DFT results

[HSE] LuFeNO in P4/mmm, spins parallel: highest spin moment of any atom = 3.418 μ_B
[DFT-LDA] C8H5NiS5 in P2_1, at 1.5 GPa: highest spin moment of any atom = 0.285 μ_B
[LDA+U] Hf2TiVO8 in Pmm2, at 4.5 GPa: highest spin moment of any atom = 0.989 μ_B
[HISS] NaAc2FeO6 in Fm-3m (remark: not the ground state): highest spin moment of any atom = 2.843 μ_B
[PBEsol+U] Ni4P2O9 in Pnma: highest spin moment of any atom = 1.824 μ_B
[MS1] TiRhCoGe in R3m, +1.6% biaxial strain in the (0001) plane: highest spin moment of any atom = 1.582 μ_B
[LDA+U] SnVF5 in Immm, spins ferromagnetic: highest spin moment of any atom = 1.840 μ_B
[HSE] Li3CeSb2 in P-3m1, +2.4% shear strain between [11-20] and [1-100]: highest spin moment of any atom = 0.988 μ_B
[r²SCAN] SrFe2O6 in P-31m (remark: not the ground state): highest spin moment of any atom = 2.470 μ_B
[rev-vdW-DF2] Mo2VSe2Te4 in P3m1, +2% biaxial strain in the (0001) plane: highest spin moment of any atom = 1.016 μ_B, strain energy Es = 8.404 meV per atom, mean in-plane normal stress in the tension-positive convention = 2.628 GPa
[HSE] HfFe2Al in Fm-3m, -2% uniaxial strain along [110]: highest spin moment of any atom = 0.728 μ_B
[r²SCAN+SOC] NaFeO6I in P312, at 5 GPa: highest spin moment of any atom = 1.791 μ_B, maximum on-site orbital magnetic moment (absolute value) = 0.006 μ_B
[GGA-PBEsol] CoPt4 in R-3m, spins parallel: highest spin moment of any atom = 1.947 μ_B, electronic DOS in a window of about ±0.4 eV centered on the Fermi energy = 1.251 states/eV per atom, spin polarization near the Fermi level = -19.21 %
[GGA-PBEsol] VHfS4 in I-4, spins alternating (101) planes: highest spin moment of any atom = 0.797 μ_B, energy relative to the ferromagnetically initialized configuration = 14.87 meV per V atom
[HSE] copper(II) aluminate in Fd-3m, +1% uniaxial strain along [111], other dimensions held (remark: doubtful: the run may have ended in a false, metastable or unconverged electronic or spin state): highest spin moment of any atom = 0.700 μ_B
[optB88-vdW] cupric molybdate in Cmcm: highest spin moment of any atom = 0.584 μ_B
[TASK] dirubidium manganese tetrachloride in I4/mmm: highest spin moment of any atom = 4.622 μ_B; vs measured: ordered moment = 4.4 μB (tetragonal, for Mn, 4.2 K)
[PBEsol0] rubidium hexafluororuthenate(V) in R-3m: highest spin moment of any atom = 2.254 μ_B
[r²SCAN] In3Co3V2O14 in Cm: highest spin moment of any atom = 2.910 μ_B
[HSE] Cr2Ga2S5 in P6_3/mmc: highest spin moment of any atom = 3.748 μ_B
[r²SCAN] MgMnSe2 in P-4m2: highest spin moment of any atom = 4.316 μ_B
[r²SCAN] Li2CrI4 in C2/m: highest spin moment of any atom = 3.837 μ_B
[HSE] Rb4RuO4 in C2/m, on the lattice of Cs4RuO4: highest spin moment of any atom = 1.391 μ_B
[HSE] Gd3NbO7 in C2221, +1.5% shear strain between [010] and [100]: highest spin moment of any atom = 6.845 μ_B